Simulation summary

Q: What does MEAM (force field) give for 24R-SiC (R3m) (+2.4% biaxial strain in the (0001) plane)?
A: The E(ε) − E(0) is 19.71 meV atom⁻¹ and the average in-plane normal stress (+ tensile, − compressive) is 12.28 GPa.

Q: What does MACE-MPA-0+D3(BJ) (machine-learned potential) give for Bi₃SbTe₆ (Pm) (+4.5% equibiaxial strain in (001), other strain components zero)?
A: The E(ε) − E(0) is 34.52 meV atom⁻¹ and the average in-plane normal stress (+ tensile, − compressive) is 3.317 GPa.

Task: estimate the revPBE+D3(BJ) result for 1T-Se₂Sn (P-3m1) (uniaxial strain ε = -3% along [1-100]).
Answer: E(ε) − E(0) 6.800 meV atom⁻¹ and uniaxial stress (tension positive) -2.937 GPa

Q: What does r2SCAN give for intermetallic Ag₃Cu₃Sn₂ (Pmm2) ((001)-plane biaxial strain: -2%) (remark: doubtful)?
A: The E(ε) − E(0) is 4.396 meV atom⁻¹.

Task: estimate the PBE result for the indium gallium oxide InGaO₃ (R32) (sheared by +3% between the [0001] and [1-100] axes).
Answer: E(ε) − E(0) 1.901 meV atom⁻¹ and tangential stress 1.783 GPa

Task: estimate the PBEsol result for ordered In₀.₅GaAl₀.₅O₃ (R3) (uniaxial strain ε = +0.5% along [0001]).
Answer: E(ε) − E(0) 0.160 meV atom⁻¹ and uniaxial stress (tension positive) 1.271 GPa

Q: What does PET-OMAD-S (machine-learned potential) give for ordered Mg₀.₅Hg₀.₅S (R3m) ((0001)-plane biaxial strain: -1.2%)?
A: The E(ε) − E(0) is 2.054 meV atom⁻¹ and the average in-plane normal stress (+ tensile, − compressive) is -1.145 GPa.

Task: estimate the PBE result for GaAlAsSb (R3m) (+1.5% biaxial strain in the (0001) plane) (remark: doubtful: it includes the strain energy of another functional's geometry).
Answer: E(ε) − E(0) -3.407 meV atom⁻¹

Q: What does PBE give for willemite-II N₄Si₃ (uniaxial strain ε = +1.5% along [001])?
A: The E(ε) − E(0) is 1.610 meV atom⁻¹ and the uniaxial stress (tension positive) is 3.628 GPa.

Q: What does PBEsol give for ordered Cd₀.₂₅Mg₀.₅Zn₀.₂₅O (Amm2) ((001)-plane biaxial strain: +2.4%)?
A: The E(ε) − E(0) is 7.868 meV atom⁻¹ and the average in-plane normal stress (+ tensile, − compressive) is 3.955 GPa.

Task: estimate the PBE+D3(BJ) result for ordered WS₁.₅Se₀.₅ (P3m1) ((0001)-plane biaxial strain: -2.4%).
Answer: E(ε) − E(0) 19.53 meV atom⁻¹ and average in-plane normal stress (+ tensile, − compressive) -7.477 GPa

Task: estimate the GFN1-xTB (tight binding) result for ordered Ge₀.₇₅Si₀.₂₅ (Pmn2₁) (uniaxial strain ε = -0.75% along [001]).
Answer: E(ε) − E(0) 0.407 meV atom⁻¹ and uniaxial stress (tension positive) -0.742 GPa

Task: estimate the MACE-MPA-0 (machine-learned potential) result for TaNb2N3 (Amm2) (+1% uniaxial strain along [100]).
Answer: E(ε) − E(0) 1.464 meV atom⁻¹ and uniaxial stress (tension positive) 4.372 GPa

Q: What does LDA give for ordered In₀.₅Al₀.₅N (Cm) (uniaxial strain ε = +1.5% along [100])?
A: The E(ε) − E(0) is 1.763 meV atom⁻¹ and the uniaxial stress (tension positive) is 3.275 GPa.

Q: What does PET-OMat-S (machine-learned potential) give for C₂PbSi (P3m1) ((0001)-plane biaxial strain: -2%)?
A: The E(ε) − E(0) is 11.20 meV atom⁻¹ and the average in-plane normal stress (+ tensile, − compressive) is -6.105 GPa.

Task: estimate the Stillinger-Weber (force field) result for the cadmium sulfide CdS (P6₃mc) (sheared by +3.6% between the [11-20] and [1-100] axes).
Answer: E(ε) − E(0) 4.226 meV atom⁻¹ and tangential stress 1.503 GPa

Q: What does SevenNet-0 (machine-learned potential) give for CrNaS₄Te (P2/m) (uniaxial strain ε = -4.5% along [010])?
A: The E(ε) − E(0) is 6.539 meV atom⁻¹ and the uniaxial stress (tension positive) is -1.952 GPa.

Task: estimate the PET-OMat-S (machine-learned potential) result for ordered Sr₀.₅Ca₀.₅Zr₀.₅Ti₀.₅O₃ (P4/n) (uniaxial strain ε = -1.2% along [110]).
Answer: E(ε) − E(0) 1.447 meV atom⁻¹ and uniaxial stress (tension positive) -3.013 GPa

Q: What does PET-MAD-S 1.6 (machine-learned potential) give for the lanthanum palladium copper antimonide La₂PdCuSb₄ (P-4m2) (sheared by +1.5% between the [110] and [001] axes)?
A: The E(ε) − E(0) is 0.294 meV atom⁻¹ and the tangential stress is 0.276 GPa.

Q: What does PBEsol give for 8H-SZn (P6₃mc) ((0001)-plane biaxial strain: -4.5%)?
A: The E(ε) − E(0) is 42.14 meV atom⁻¹ and the average in-plane normal stress (+ tensile, − compressive) is -7.949 GPa.

Task: estimate the MACE-MPA-0 (machine-learned potential) result for the barium manganese vanadium antimonide Ba₂MnVSb₄ (I-4m2) ((001)-plane biaxial strain: -1.5%) (remark: not the ground state).
Answer: E(ε) − E(0) 2.705 meV atom⁻¹ and average in-plane normal stress (+ tensile, − compressive) -0.959 GPa

Q: What does PET-OMat-S (machine-learned potential) give for ordered Ba₀.₅Sr₀.₅TiO₃ (Fm-3m) (uniaxial strain ε = -1.6% along [001])?
A: The E(ε) − E(0) is 2.602 meV atom⁻¹ and the uniaxial stress (tension positive) is -4.164 GPa.

Task: estimate the MACE-MPA-0 (machine-learned potential) result for the copper scandium gallium oxide Cu₂Sc₃GaO₈ (R-3m) ((11-20)-plane biaxial strain: -3%).
Answer: E(ε) − E(0) 15.90 meV atom⁻¹ and average in-plane normal stress (+ tensile, − compressive) -7.205 GPa

Q: What does PET-MAD-S 1.6+D3(BJ) (machine-learned potential) give for ordered MoS₁.₂₅Te₀.₇₅ (Pm) (uniaxial strain ε = +3% along [010])?
A: The E(ε) − E(0) is 8.976 meV atom⁻¹ and the uniaxial stress (tension positive) is 4.598 GPa.